reaction Mo((CH3)3CN)2(N(CH3)2)2* → Mo((CH3)3CN)(N(CH3)2)2* + (CH3)3CN* on Si-terminated tetragonal MoSi2(112) precovered with 3.6 I per nm², 1.65 nm² cell
functional: RPBE//rev-vdW-DF2
remark: the surface itself rearranges; the clean surface was searched harder than the layer; it binds differently on the clean surface; the clean surface's value is doubtful
transition-state energy relative to that on the clean surface, both referenced to the gas phase: 2.38 eV

HI(ads) → H(ads) + I(ads) over Mo(110) at 2.7 nm⁻² CH2CHCH2 precoverage, 1.12 nm² cell
functional: r²SCAN+rVV10//rev-vdW-DF2
remark: the same calculation in rev-vdW-DF2 missed its lab check on clean surfaces' barriers; the clean surface was searched harder than the layer; the clean surface's value is doubtful
transition-state energy relative to that on the clean surface, both referenced to the gas phase: 0.49 eV

reaction OH* → H* + O* on Ru/Si-terminated CsCl-type RuSi(110) precovered with 13.4 O per nm², 0.97 nm² cell
functional: r²SCAN+rVV10//rev-vdW-DF2
remark: the same calculation in rev-vdW-DF2 missed its lab check on clean surfaces' barriers; the layer has a lower arrangement that the search missed; the barrier may be too high, as the path starts above the reactants' lowest state; the surface itself rearranges; counts from the reactant's rearranged layer; the top may be too high, as its layer is in a higher form than the reactant's; may include a further rebuilding of the surface
transition-state energy relative to that on the clean surface, both referenced to the gas phase: 0.28 eV

reaction AlH3(N(CH3)3)* → AlH3* + N(CH3)3* on Ir(111) precovered with 1.9 hfac per nm², 1.61 nm² cell, hfac: hexafluoroacetylacetonate
functional: rev-vdW-DF2
remark: this method missed its lab check on clean surfaces' barriers; the barrier may be too high, as the path starts above the reactants' lowest state; only an estimate, as no saddle converged; the clean surface's value is doubtful; the clean surface's cell may differ in width; further bonds break past the saddle
transition-state energy relative to that on the clean surface, both referenced to the gas phase: 0.14 eV

H abstraction from CH3CH2I* to give CH3CHI* and H* on Ru(0001) bearing 1.3 PhEt per nm², 1.59 nm² cell, PhEt: ethylbenzene
functional: RPBE//rev-vdW-DF2
remark: the clean surface's cell may differ in width; the clean surface's value is doubtful; further bonds break past the saddle; the top lies below the separated reactants or products
transition-state energy relative to that on the clean surface, both referenced to the gas phase: 1.24 eV

loss of one H atom from adsorbed CH3CH(CH3)OH to the Rh(111) surface, leaving CH3C(CH3)OH* and H*, at a CH2CHCH2 precoverage of 3.0 per nm², 1.01 nm² cell
functional: r²SCAN+rVV10//rev-vdW-DF2
remark: the same calculation in rev-vdW-DF2 missed its lab check on clean surfaces' barriers; the slab's lower magnetic state isn't used; it binds differently on the clean surface
transition-state energy relative to that on the clean surface, both referenced to the gas phase: 0.43 eV

reaction Sc(N(CH3)2)3* → Sc(CH3NCH2)(N(CH3)2)2* + H* on Al/Sc-terminated Al3Sc(111) precovered with 6.9 CH3 per nm², 2.03 nm² cell
functional: optB88-vdW//rev-vdW-DF2
remark: the same calculation in rev-vdW-DF2 missed its lab check on clean surfaces' barriers; it binds differently on the clean surface
transition-state energy relative to that on the clean surface, both referenced to the gas phase: 1.95 eV

WOF4* → WOF3* + F* on Cl-precovered, Si-terminated tetragonal WSi2(112) (6.4 Cl/nm²), 1.24 nm² cell
functional: rev-vdW-DF2
remark: this method missed its lab check on clean surfaces' barriers; the layer has a lower arrangement that the search missed; the surface itself rearranges; may include a further rebuilding of the surface; it binds differently on the clean surface; the clean surface's value is doubtful
transition-state energy relative to that on the clean surface, both referenced to the gas phase: 0.78 eV

reaction H2* → 2 H* on Ni/Si-terminated NiSi(111) precovered with 1.9 (EtCp) per nm², 1.54 nm² cell
functional: RPBE//rev-vdW-DF2
remark: the clean surface's cell may differ in width; it binds differently on the clean surface
transition-state energy relative to that on the clean surface, both referenced to the gas phase: 0.01 eV

SiCl4* → SiCl3* + Cl* on Co/Si-terminated CoSi(100) with 1.9 (Cp) per nm² already adsorbed, 1.56 nm² cell
functional: r²SCAN+rVV10//rev-vdW-DF2
remark: the same calculation in rev-vdW-DF2 missed its lab check on clean surfaces' barriers; DFT didn't follow the whole path; the slab's lower magnetic state isn't used; the clean surface's cell may differ in width
transition-state energy relative to that on the clean surface, both referenced to the gas phase: -0.25 eV

HCl(ad) → Cl(ad) + H(ad) on the Si-terminated NbSi2(10-12) slab pre-dosed with 13.7 F per nm², 1.53 nm² cell
functional: RPBE//rev-vdW-DF2
remark: the surface itself rearranges; the layer rearranges into a higher form than its reference, and a lower one may exist; may include a further rebuilding of the surface; the clean surface was searched harder than the layer; the clean surface's value is doubtful
transition-state energy relative to that on the clean surface, both referenced to the gas phase: 0.56 eV

reaction Ti(CH3)Cl3* → Ti(CH2)Cl3* + H* on Al-terminated γ-TiAl(110) precovered with 3.7 CH3CH(CH2)CH3 per nm², 1.37 nm² cell
functional: optB88-vdW//rev-vdW-DF2
remark: the same calculation in rev-vdW-DF2 missed its lab check on clean surfaces' barriers; the barrier may be too high, as the path starts above the reactants' lowest state; the surface itself rearranges; the layer rearranges into a higher form than its reference, and a lower one may exist; may include a further rebuilding of the surface
transition-state energy relative to that on the clean surface, both referenced to the gas phase: 0.93 eV